First-principles data

compound, symmetry, functional, result
EuOsRhB2, F222, DFT (r2SCAN), site moments (Os) -0.06 μB; site moments (Rh) -0.03 μB
La2PtCu5, Cmcm, DFT (r2SCAN), states at the Fermi level 0.50 per eV per atom
monoclinic C3H6BiN9O, P2_1/c, r2SCAN+rVV10, "electrons per atom (filled shells, O 2p) 4.6; band centre from the valence band top (filled shells, O 2p) -4.02 eV; electrons per atom (filled shells, N 2p) 3.2; band centre from the valence band top (filled shells, N 2p) -4.63 eV; electrons per atom (filled shells, H 1s) 0.6; band centre from the valence band top (filled shells, H 1s) -4.94 eV"
MnPdAuIn, F-43m, DFT (r2SCAN), absorption of a small sphere in water (400 to 700 nm) 29 μm²/μm³; absorption of a small sphere in water (700 to 1350 nm) 2.8 μm²/μm³
hexagonal AlAg6Mg, P-6m2, DFT (r2SCAN), mean Bader charge (Mg) 1.57 e; mean Bader charge (Ag) -0.43 e; mean Bader charge (Al) 1.01 e
rhombohedral Co3La2Ge, R-3m, DFT (r2SCAN), energy of formation -0.13 eV/atom
Hg2UCl5, I4/mmm, r2SCAN+rVV10, reflectance (450 nm) 22 %; reflectance (550 nm) 39 %; reflectance (633 nm) 39 %; reflectance (650 nm) 39 %
YPt9Al2, P4/mmm, DFT (r2SCAN), nearest neighbours (Pt–Al) 2.73 Å; nearest neighbours (Pt–Pt) 2.73 Å; nearest neighbours (Y–Pt) 2.81 Å
monoclinic MnNiRbS3, P2_1/m, DFT (r2SCAN), net moment 0.00 μB/atom
orthorhombic Cu3Pd4La2, Cmce, DFT (r2SCAN), nearest neighbours (Pd–Cu) 2.55 Å; nearest neighbours (La–Pd) 2.94 Å
triclinic NpBaLiF8, P1, r2SCAN+U, "sizes of spin moments (with spin-orbit coupling, Np) 1.61 μB; net spin moment (with spin-orbit coupling) 1.86 μB per formula unit"
MnP5O15, P21/m, r2SCAN+U+rVV10, hole density of states mass 14 m_e; effective density of valence states at 300 K 1.4e+21 per cm³; distance to the next valence band of its spin 0.00 eV; distance to the valence top of the other spin 0.00 eV
cubic AlPdY2, Fm-3m, DFT (r2SCAN), theoretical band gap 0.00 eV
tetragonal YInP2O8, I-4m2, DFT (r2SCAN), "electrons per atom (filled shells, Y 4d) 1.1; band centre from the valence band top (filled shells, Y 4d) -3.34 eV; electrons per atom (filled shells, In 5s) 0.5; band centre from the valence band top (filled shells, In 5s) -6.03 eV; electrons per atom (filled shells, In 5p) 0.7; band centre from the valence band top (filled shells, In 5p) -4.57 eV"
orthorhombic V3SiC, Pnma, DFT (r2SCAN), "electrons per atom (filled shells, V 3d) 4.0; band centre from the Fermi level (filled shells, V 3d) -2.48 eV; electrons per atom (filled shells, Si 3p) 3.0; band centre from the Fermi level (filled shells, Si 3p) -3.91 eV; electrons per atom (filled shells, C 2p) 3.3; band centre from the Fermi level (filled shells, C 2p) -4.61 eV"
orthorhombic Sn3GaV12, Pmmm, DFT (r2SCAN), largest spin moment within a sphere 1.42 μB; mean spin splitting in the top 1 eV of filled states 0.028 eV; mean spin splitting in the bottom 1 eV of empty states 0.031 eV; largest spin polarisation of a current 16 %